Simulation summary

At the DFT (r2SCAN) level, Co3Pd4Ni3 in Cm (-2.4% uniaxial strain along [100]) shows a density of states N(E) averaged over approximately E$_{F}$ ± 0.2 eV of 1.018 states/eV per atom, a spin polarisation near the Fermi level of -72.85 % and a highest spin moment of any atom of 2.172 μB.
According to DFT-PBE, BaCuO$_{4}$Zr in I4mm has a formation enthalpy of -2.34 eV atom⁻¹.